First-principles data

Within r2SCAN+rVV10, Cs2Mn3S4 (Ibam, No. 72) is found to have an effective mass of electrons along the crystallographic a axis of 2.0 m0, an effective mass of electrons along the crystallographic b axis of 5.7 m0 and an electron effective mass along c of 11 m0.

Within DFT-r2SCAN, Pd3GaAs (Pmc21, No. 26) is found to have a C_abs/V of a small sphere in water (400–700 nm) of 18 μm²/μm³ and a C_abs/V of a small sphere in water (700–1350 nm) of 5.0 μm²/μm³.

La3Hg2 (I4/mmm, No. 139) was studied in DFT-r2SCAN, where its interband part of Im ε(ω) at a photon energy of 3 eV equals 7.5 and its interband part of Im ε(ω) at a photon energy of 5 eV equals 4.1.

Within DFT-HSE06, RaLaCuO2(BO3) (P4bm) is found to have a calculated energy gap of 2.68 eV.

Within DFT-r2SCAN, SrMgPd2Si2 (P-3m1) (remark: metallic, and in good metals electrons carry most of the heat) is found to have a ratio of bulk to shear moduli (K/G) of 1.97, a longitudinal wave velocity of 5.05 km/s, a transverse acoustic velocity of 2.78 km/s, an average elastic wave velocity vm of 3.09 km/s, a Debye temperature θD of 343 K and a lower limit of lattice thermal conductivity of 0.82 W m-1 K-1.

indium manganite (P63/mmc, No. 194) was studied in r2SCAN+U, where its Bader volume averaged over Mn sites equals 8.9 Å³, its Bader volume averaged over In sites equals 11.6 Å³ and its Bader volume averaged over O sites equals 12.6 Å³.

Y4RuAu3 (P4/mmm, No. 123) was studied in DFT-r2SCAN, where its average Y Bader charge equals 1.67 e, its average Ru Bader charge equals -1.74 e and its average Au Bader charge equals -1.65 e.

Within r2SCAN+U, Co(SO4)2 (P1, No. 1) is found to have a net spin moment of 0.21 μB/atom.

Within DFT-r2SCAN, ZrFe10Si2 (Immm, No. 71) is found to have a ρλ figure of merit along the worst transport axis of 17.0 ×10⁻¹⁶ Ω m² and a degree of spin polarization of the current of 49 %.

Within DFT-r2SCAN, Ag3Sn4 (C2/m, No. 12) is found to have a real dielectric function ε1(633 nm) of -26 and an imaginary part of the dielectric constant at a wavelength of 633 nm of 18.

Within DFT-r2SCAN, Ca5P3F (P63/mcm, No. 193) is found to have a VB1–VB2 splitting of 1.33 eV.

Within DFT-r2SCAN, SrCo2Ga9 (P6/mmm) is found to have a magnitude of the Co quadrupole coupling constant of 19.7 MHz and a highest pure quadrupole resonance frequency of cobalt of 4.22 MHz.

Within r2SCAN shifted to the HSE06 gap, Y3NbO7 (C2221) is found to have a refractive index na at 589 nm of 2.10, a nb(589 nm) of 2.10 and a refractive index nc at 589 nm of 2.03.

Within DFT-r2SCAN, the Mössbauer hyperfine parameters of 119Sn in CaSn2O5 (Cmcm, No. 63) is found to have a Sn IS vs. CaSnO3 or SnO2 of 0.19 mm/s, a ΔEQ(Sn) of -0.40 mm/s, a tin electric field gradient (Vzz) of 4.32 ×10²¹ V/m² and an asymmetry parameter of the electric field gradient at Sn of 0.89.

Rb3CuF5 (P4/mbm, No. 127) was studied in r2SCAN+SOC, where its mL(Cu) with spins along the c direction equals 0.025 μ_B and its orbital moment of Cu for a-axis magnetisation equals 0.053 μ_B.

Li4RhSbO6 (C2, No. 5) was studied in DFT-HSE06, where its calculated energy gap equals 4.21 eV.

Within DFT-r2SCAN, Y6TeSe3S2 (C2/m, No. 12) is found to have a plasma frequency of 3.64 eV, an rms Fermi velocity ⟨v_F²⟩^(1/2) of 5.28 ×10⁵ m/s, a ρ·λ of 21.2 ×10⁻¹⁶ Ω m², a minimum plasma frequency of 2.99 eV, a max. plasma freq. of 4.04 eV and a product of bulk resistivity and mean free path (ρ0λ) along the optimal axis of 17.5 ×10⁻¹⁶ Ω m².

Within DFT-HSE06, SrCaCuO2Cl2 (I4mm) is found to have a calculated energy gap of 2.90 eV.

PTeCl9 (Ima2, No. 46) was studied in r2SCAN+rVV10, where its normalized first moment of the occupied Cl 3p projected density of states about the VBM equals -3.20 eV.

Within DFT-r2SCAN, Hf2Co2Ga (Immm, No. 71) is found to have an average Hf Bader charge of 1.44 e, an average Co Bader charge of -1.20 e and an average Ga Bader charge of -0.48 e.

GdYSe2F2 (P4mm, No. 99) was studied in DFT-r2SCAN, where its mean atomic volume equals 18.0 Å3/atom.

Within DFT-r2SCAN, Nb2WRh (P4/mmm, No. 123) is found to have an average Nb Bader charge of 0.94 e, an average W Bader charge of -0.69 e and an average Rh Bader charge of -1.20 e.

CaIrSiO6 (P-31c) was studied in DFT-r2SCAN, where its oxygen electric field gradient (Vzz) equals 6.96 ×10²¹ V/m², its asymmetry parameter of the electric field gradient at O equals 0.33, its magnitude of the O quadrupole coupling constant equals 4.31 MHz and its highest pure quadrupole resonance frequency of oxygen equals 1.27 MHz.

Within r2SCAN+rVV10, LaInSnBi (Pmmm, No. 47) is found to have an interband part of Im ε(ω) at a photon energy of 0.5 eV of 82, an interband part of Im ε(ω) at a photon energy of 0.75 eV of 68, an interband part of Im ε(ω) at a photon energy of 1 eV of 46, an interband part of Im ε(ω) at a photon energy of 1.25 eV of 33, an interband part of Im ε(ω) at a photon energy of 1.5 eV of 21 and an interband part of Im ε(ω) at a photon energy of 2 eV of 17.